Simulation summary

Crystal & Space group & Case & Functional & Remark & Result \\
\hline
Ga$_2$Sc$_2$Y$_3$N$_7$ & I4/mmm & - & PET-OMat-S+D3(BJ) (machine-learned potential) & - & lowest optical phonon at the zone centre (negative if imaginary) -214.0 cm⁻¹ \\
rock-salt InP & Fm-3m & -1.5% biaxial strain in the (001) plane & LDA & - & density of states within about 0.2 eV of the Fermi level 0.507 states/eV per atom; mean Fermi velocity 7.737 10⁵ m/s; energy relative to the unstrained cell 5.287 meV/atom; mean in-plane stress, positive in tension -3.116 GPa \\
AlGa3AsSb3 & P3m1 & +2% biaxial strain in the (0001) plane & MS-PBEl & - & density of states within about 0.2 eV of the Fermi level 0.039 states/eV per atom \\
N & C222$_1$ & at 0.5 GPa & HSE06+BSE & - & median energy of the optical transitions 11.98 eV \\
Zr$_4$NO & P-42$_1$m & - & PBEsol & - & density of states within about 0.4 eV of the Fermi level 0.487 states/eV per atom; energy relative to the I41md order 1.831 meV/atom \\
Zr$_2$C & P-3m1 & - & rMS-RPBEl & - & density of states within about 0.2 eV of the Fermi level 0.648 states/eV per atom; mean Fermi velocity 3.039 10⁵ m/s \\
ordered SnS$_{0.2}$Se$_{0.6}$Te$_{0.2}$ & I4mm & - & MACE-MPA-0 (machine-learned potential) & - & formation energy -0.39 eV per atom \\
C10H22MnN4O16P4 & P-1 & - & vdW-DF-C09 & doubtful & mean electron effective mass 7.19 electron masses \\
SO$_2$ & Aea2 & at 0.5 GPa & rev-vdW-DF2 & - & calculated band gap 2.41 eV \\
SnHgAu$_2$S$_2$Te$_2$ & Fmm2 & using the Ag$_2$HgSnS$_2$Te$_2$ cell parameters & LDA & - & density of states within about 0.2 eV of the Fermi level 0.156 states/eV per atom \\
NdKSe$_2$ & R-3m & - & LDA & - & density of states within about 0.2 eV of the Fermi level 3.541 states/eV per atom; mean Fermi velocity 0.238 10⁵ m/s; spin polarisation near the Fermi level 100 %; largest spin moment on one atom 3.130 μB \\
Hf3TiC3N & Amm2 & - & LDA & doubtful: it includes the strain energy of another functional's geometry & formation energy -1.31 eV per atom \\
Al$_3$Ga$_4$P$_2$As$_5$ & Imm2 & at 4 GPa & PET-MAD-S 1.6 (machine-learned potential) & - & volume 21.0 Å³ per atom \\
NiPt$_2$Fe & P4/mmm & under biaxial strain of +1.5% in the (001) plane, other dimensions fixed & LDA (VWN) & - & density of states within about 0.2 eV of the Fermi level 0.981 states/eV per atom; mean Fermi velocity 2.929 10⁵ m/s; spin polarisation near the Fermi level -57.10 %; largest spin moment on one atom 3.145 μB \\
SrMg2Pd & Cmcm & - & PET-OMat-S (machine-learned potential) & - & volume 25.7 Å³ per atom \\
BiVCl6 & R-3 & -1% uniaxial strain along [0001] & r2SCAN & - & largest spin moment on one atom 1.860 μB; energy relative to the unstrained cell 0.397 meV/atom; uniaxial stress, positive in tension -0.434 GPa \\